At the r2SCAN+U level, Li2CoFe4O8 in P1 shows a maximum local moment m_max of 3.68 μB, a magnetization of 0.19 T and an energy of the lowest non-ferromagnetic order relative to the ferromagnetic state of -237 meV per magnetic atom.